DFT results

Task: estimate the PBE0 with 13% exact exchange result for Ag1 S4 Tl2 V1 (Fddd) (share: 13).
Answer: E$_g$ (PBE0, α = 13%) 1.97 eV